According to PET-MAD-S 1.6 (machine-learned potential), InAl2B2BiSb4 [Imm2] has a volume per atom of 25.5 A^3/atom.
According to HSE06, RuV10 [C2/m] (+2% (001) biaxial strain) has a volume per atom of 13.1 A^3/atom.